DFT results

## orthorhombic Hf$_{3}$As$_{2}$ (No. 62)
r²SCAN results
width of the hyperbolic range of photon energy: 0.00 eV
chroma C*: 6
lightness L*: 74.6
redness a*: 0.00
yellowness b*: 6
least plasma energy over polarisations: 2.06 eV

## tetragonal MnCo$_{5}$Ga$_{2}$ (No. 139)
r²SCAN results
width of the hyperbolic range of photon energy: 0.00 eV
chroma C*: 7
lightness L*: 79
redness a*: 0.00
yellowness b*: 7
least plasma energy over polarisations: 5.05 eV

## B20 CoSi
r²SCAN results
width of the hyperbolic range of photon energy: 0.00 eV
chroma C*: 3
lightness L*: 72
redness a*: -3
yellowness b*: 1
share of sunlight that a flat surface absorbs: 54 %

## RuSn2 (I4/mcm)
r²SCAN results
width of the hyperbolic range of photon energy: 0.11 eV
chroma C*: 3
lightness L*: 69
redness a*: 2
yellowness b*: -2
least plasma energy over polarisations: 4.67 eV

## rhombohedral Ta$_{2}$W$_{5}$ (No. 166)
r²SCAN results
width of the hyperbolic range of photon energy: 0.00 eV
chroma C*: 4
lightness L*: 79.4
redness a*: 1
yellowness b*: 3
least plasma energy over polarisations: 5.83 eV

## orthorhombic Mn$_{5}$Co$_{6}$Al (No. 65)
r²SCAN results
width of the hyperbolic range of photon energy: 0.00 eV
chroma C*: 6
lightness L*: 76
redness a*: -2
yellowness b*: -5
least plasma energy over polarisations: 2.70 eV

## La4Cu3Sb8 (I-42m)
r²SCAN results
width of the hyperbolic range of photon energy: 0.42 eV
chroma C*: 1
lightness L*: 71.2
redness a*: 0.00
yellowness b*: -1
least plasma energy over polarisations: 1.45 eV

## B1 TbSb
r²SCAN results
width of the hyperbolic range of photon energy: 0.00 eV
chroma C*: 1
lightness L*: 68
redness a*: 0.00
yellowness b*: 0.0
least plasma energy over polarisations: 2.32 eV

## Sc2O (R-3m)
r2SCAN+rVV10 results
width of the hyperbolic range of photon energy: 0.00 eV
chroma C*: 5
lightness L*: 76
redness a*: -5
yellowness b*: 0.0
least plasma energy over polarisations: 2.53 eV

## orthorhombic Mn$_{3}$Al$_{2}$B$_{2}$ (No. 65)
r²SCAN results
width of the hyperbolic range of photon energy: 0.00 eV
chroma C*: 6
lightness L*: 73.9
redness a*: 3
yellowness b*: 5
least plasma energy over polarisations: 2.95 eV

## NbTeSe (R3m)
r²SCAN results
width of the hyperbolic range of photon energy: 0.31 eV
chroma C*: 4
lightness L*: 68
redness a*: -2
yellowness b*: -3
least plasma energy over polarisations: 0.69 eV

## tetragonal Nb$_{7}$Mo$_{5}$ (No. 123)
r²SCAN results
width of the hyperbolic range of photon energy: 0.00 eV
chroma C*: 2
lightness L*: 81
redness a*: 2
yellowness b*: -1
least plasma energy over polarisations: 6.50 eV

## orthorhombic PbHgS (No. 67)
r2SCAN+rVV10 results
width of the hyperbolic range of photon energy: 0.00 eV
chroma C*: 5
lightness L*: 70.3
redness a*: 4
yellowness b*: -3
least plasma energy over polarisations: 2.35 eV

## Heusler Rh2MnSn (Fm-3m)
r²SCAN results
width of the hyperbolic range of photon energy: 0.00 eV
chroma C*: 6
lightness L*: 72
redness a*: -2
yellowness b*: 5
least plasma energy over polarisations: 4.85 eV

## tetragonal Sr$_{4}$LaTe$_{5}$ (No. 87)
r2SCAN+rVV10 results
width of the hyperbolic range of photon energy: 0.00 eV
chroma C*: 12
lightness L*: 47.9
redness a*: 0.00
yellowness b*: -12
least plasma energy over polarisations: 2.34 eV

## Ti4CN3 (R-3m)
r²SCAN results
width of the hyperbolic range of photon energy: 0.00 eV
chroma C*: 13
lightness L*: 61
redness a*: 13
yellowness b*: 3
least plasma energy over polarisations: 5.54 eV

## monoclinic Ba$_{4}$Sn$_{2}$Bi$_{5}$ (No. 10)
r²SCAN results
width of the hyperbolic range of photon energy: 0.00 eV
chroma C*: 2
lightness L*: 75
redness a*: -1
yellowness b*: 2
least plasma energy over polarisations: 2.27 eV

## TaGa2 (Cmmm)
r²SCAN results
width of the hyperbolic range of photon energy: 0.00 eV
chroma C*: 5
lightness L*: 77
redness a*: 0.00
yellowness b*: 5
least plasma energy over polarisations: 4.11 eV

## orthorhombic TmNi6Ge6 (Immm)
r²SCAN results
width of the hyperbolic range of photon energy: 0.00 eV
chroma C*: 5
lightness L*: 75.5
redness a*: 0.00
yellowness b*: 5
least plasma energy over polarisations: 2.51 eV

## fluorite-type CoSi$_{2}$
r²SCAN results
width of the hyperbolic range of photon energy: 0.00 eV
chroma C*: 13
lightness L*: 57
redness a*: 3
yellowness b*: -13
least plasma energy over polarisations: 6.55 eV

## full-Heusler Pd$_{2}$HfIn
r²SCAN results
width of the hyperbolic range of photon energy: 0.00 eV
chroma C*: 14
lightness L*: 66
redness a*: 14
yellowness b*: -2
least plasma energy over polarisations: 4.59 eV

## rhombohedral Sr$_{2}$Rh$_{2}$Cu$_{15}$ (No. 166)
r²SCAN results
width of the hyperbolic range of photon energy: 0.00 eV
chroma C*: 4
lightness L*: 83
redness a*: -2
yellowness b*: 3
least plasma energy over polarisations: 3.12 eV

## tetragonal ordered FeGe$_{0.5}$Si$_{0.5}$ (No. 123)
r2SCAN+rVV10 results
width of the hyperbolic range of photon energy: 0.00 eV
chroma C*: 5
lightness L*: 77
redness a*: 4
yellowness b*: 3
least plasma energy over polarisations: 3.64 eV

## orthorhombic Sr$_{6}$Bi$_{3}$O (No. 36)
r2SCAN+rVV10 results
width of the hyperbolic range of photon energy: 0.00 eV
chroma C*: 4
lightness L*: 64
redness a*: -2
yellowness b*: -3
least plasma energy over polarisations: 1.05 eV

## Ti6Al2C (Fm-3m)
r²SCAN results
width of the hyperbolic range of photon energy: 0.00 eV
chroma C*: 7
lightness L*: 75.6
redness a*: 1
yellowness b*: -7
least plasma energy over polarisations: 1.95 eV

## trigonal Ti$_{8}$Al$_{4}$CN$_{3}$ (No. 164)
r²SCAN results
width of the hyperbolic range of photon energy: 0.00 eV
chroma C*: 4
lightness L*: 74
redness a*: -3
yellowness b*: -3
least plasma energy over polarisations: 2.20 eV

## VCrAs2 (Pmc21)
r²SCAN results
width of the hyperbolic range of photon energy: 0.00 eV
chroma C*: 4
lightness L*: 71.5
redness a*: 4
yellowness b*: 1
share of sunlight that a flat surface absorbs: 52 %

## tetragonal Rh$_{5}$Cu (No. 123)
r²SCAN results
width of the hyperbolic range of photon energy: 0.00 eV
chroma C*: 3
lightness L*: 91
redness a*: 0.00
yellowness b*: 3
least plasma energy over polarisations: 6.43 eV

## monoclinic TiVS$_{3}$ (No. 11)
r²SCAN results
width of the hyperbolic range of photon energy: 0.00 eV
chroma C*: 7
lightness L*: 59
redness a*: 5
yellowness b*: -4
share of sunlight that a flat surface absorbs: 64 %

## orthorhombic Rh$_{2}$SnSb (No. 26)
r2SCAN+rVV10 results
width of the hyperbolic range of photon energy: 0.02 eV
chroma C*: 5
lightness L*: 77.1
redness a*: 1
yellowness b*: 5
least plasma energy over polarisations: 2.61 eV

## trigonal HfTeS (No. 156)
r2SCAN+rVV10 results
width of the hyperbolic range of photon energy: 0.00 eV
chroma C*: 23
lightness L*: 73
redness a*: 2
yellowness b*: 23
share of sunlight that a flat surface absorbs: 59 %

## orthorhombic TiSeCl (No. 62)
r2SCAN+D4 results
width of the hyperbolic range of photon energy: 0.35 eV
chroma C*: 8
lightness L*: 53
redness a*: 0.00
yellowness b*: -8
share of sunlight that a flat surface absorbs: 71 %